DFT results

| crystal | space group | case | theory | remark | result |
|---|---|---|---|---|---|
| Ru(hfac)2(CO)2 adsorbed on Ru(0001) | - | hfac: hexafluoroacetylacetonate | r²SCAN+rVV10//rev-vdW-DF2 | the same calculation in rev-vdW-DF2 missed its lab check | adsorption energy (negative if bound) -4.46 eV; formation energy (against Ru(s), CH4(g), H2O(g), HF(g) and H2(g)) 20.57 eV |
| gaseous SeBr⁺ | - | triplet, cation of: selenium monobromide | ωB97M-V//ωB97X-D3(BJ) | the singlet is spin-contaminated, so the true gap is probably about twice this | electronic energy of the singlet relative to the triplet 0.30 eV |
| amorphous form of InGaZnO4 | - | O atom (neighbours Zn at 1.93 Å (which has 4 O), In at 2.13 Å (5 O), In at 2.13 Å (5 O), Zn at 2.40 Å (6 O); 2.49 Å from the defect) at an O vacancy holding two H (charge +1; as two H on metals; the missing O was bonded to 1 Ga and 3 Zn; nearest metals Zn at 1.8 Å, Zn at 1.9 Å, Zn at 2.6 Å, Ga at 3.1 Å and In at 3.4 Å) | LAK on r²SCAN geometries | a learned potential made the glass; the structure isn't a minimum in HSE06; this form is never the stable one in HSE06 | net s spin on the atom (in its PAW sphere) 0.003 electrons; net p spin on the atom (in its PAW sphere) 0.099 electrons |
| gaseous MgF | - | name: magnesium monofluoride | ωB97M-V without VV10//ωB97X-D3(BJ) | - | dipole moment 3.48 D |
| bcc W(100) with an ordered adlayer of one O atom per primitive surface cell | - | smallest surface unit cell | LAK + Boltzmann transport | the same calculation in r2SCAN missed its lab check; the bare face reconstructs in a wider cell; the layer's order was imposed; the layer has no moiré or disorder to scatter from | diffuseness 1 - p of electron scattering (share of drift momentum lost, 0 if specular) 0.284; added resistivity times thickness per surface of a thick film 6.50 μΩ cm nm |
| CH3I adsorbed on Si-terminated hexagonal MoSi2(10-11) | - | - | rev-vdW-DF2 | this method missed its lab check on binding energies | harmonic free energy of adsorption at 10 Pa (200 °C) 0.59 eV; harmonic free energy of adsorption at 10 Pa (300 °C) 0.80 eV; harmonic free energy of adsorption at 10 Pa (400 °C) 1.01 eV |
| B–F bond scission in adsorbed BF on Mo(321) with a B precoverage of 23.4 × 10^14 cm⁻² | - | cell cross-section 1.11 nm^2 | optB88-vdW//rev-vdW-DF2 | the same calculation in rev-vdW-DF2 missed its lab check on clean surfaces' barriers; the layer has a lower arrangement that the search missed | activation barrier from the adsorbed reactant 1.07 eV; energy of the transition state less that on the clean surface, both relative to the gas 0.73 eV |
| tetragonal lead titanium oxide | P4mm, tetragonal | Mg_i center | HSE06 | - | distance from the Mg atom to its nearest neighbour, O (charge +2) 1.93 Å; distance from the Mg atom to its nearest neighbour, O (charge +1) 1.93 Å |
| gas-phase reaction SiH3OCH(CH2N(CH3)2)(CH3) → CH3N(CH2)CH3 + SiH3OCHCH3 | - | - | PBE0-D3(BJ) | not checked against measurements | reaction enthalpy at 298 K 317.2 kJ/mol; reaction entropy at 298 K and 1 bar 227 J/(mol K) |
| gaseous Pd(allyl)2 | - | name: bis(allyl)palladium | binary-encounter-Bethe (BEB) theory on Hartree-Fock orbitals with an ωB97M-V threshold | not checked against measurements; Hartree-Fock's electronic state may differ from DFT's | total electron-impact ionization cross section at 8 eV 0.0773 Å²; total electron-impact ionization cross section at 10 eV 0.624 Å²; total electron-impact ionization cross section at 12 eV 1.39 Å²; total electron-impact ionization cross section at 15 eV 3.40 Å²; total electron-impact ionization cross section at 20 eV 7.51 Å²; total electron-impact ionization cross section at 30 eV 13.6 Å² |
| the reaction Ti(CH3CH(CH3)O)4(NH3)* → Ti(CH3CH(CH3)O)3(NH3)* + CH3CH(CH3)O* on N/Ti-terminated TiN(100) | - | - | harmonic transition-state theory on optB88-vdW//rev-vdW-DF2 | the same calculation in rev-vdW-DF2 missed its lab check on barriers; a lower minimum than the products' lies just after the saddle | log10 of the backward rate constant in s⁻¹ (300 °C, per site at unit coverages) 8.8 |
| clean (110)-oriented NiAl surface | - | Mo atom (bonded to 2 O and 2 Cl, and to Ni of the surface) of intact adsorbed MoO2Cl2, areal coverage of 1.08 per square nanometer | RPBE ΔSCF on r²SCAN+rVV10 geometries | its lab check passed, but had no case like this; its calibration, in a metal, may not carry over; less sure for a transition metal in a compound | core-level Mo 3d5/2 binding energy (from the Fermi level, calibrated to one measured line) 229.11 eV |
| wurtzite gallium(III) nitride | - | Ta_Ga center, 1×10²⁰ cm⁻³ of defects in the +2 charge state, neglecting phonon-carrier scattering | PBEsol (partly with r²SCAN force constants) + T-matrix and Boltzmann transport | the same calculation in r2SCAN missed its lab check on dopants that give free carriers; the defect's scattering is probably a little low; from a small supercell, whose images affect the defect strongly | mean phonon-defect scattering rate from the force-constant change alone (1 THz) 0.053 ns⁻¹; mean phonon-defect scattering rate from the force-constant change alone (1.5 THz) 0.27 ns⁻¹; mean phonon-defect scattering rate from the force-constant change alone (2 THz) 0.87 ns⁻¹; mean phonon-defect scattering rate from the force-constant change alone (3 THz) 4.3 ns⁻¹; mean phonon-defect scattering rate from the force-constant change alone (4 THz) 16 ns⁻¹; mean phonon-defect scattering rate from the force-constant change alone (6 THz) 33 ns⁻¹ |
| gas-phase dissociation SiMe(OMe) → Si(OMe) + CH3 | - | - | B2GP-PLYP-D3(BJ)//ωB97X-D3(BJ) | not checked against measurements | bond dissociation energy at 0 K 3.07 eV |
| Co(acac)3(s) | - | crystalline molecular solid, P21/c symmetry, primitive-cell Z = 4 | rev-vdW-DF2 | - | density 1.515 g/cm³; lattice constant along the unique axis 7.349 Å; lowest optical phonon wavenumber at Γ 10 cm-1 |
| Br/Pt(111) with 5.0 Br atoms nm⁻² adsorbed on the originally clean surface | - | 0.80 nm^2 surface supercell | r²SCAN+rVV10 | r2SCAN+rVV10's magnetism here may be an artefact | number of broken back bonds in the cell 0.0 |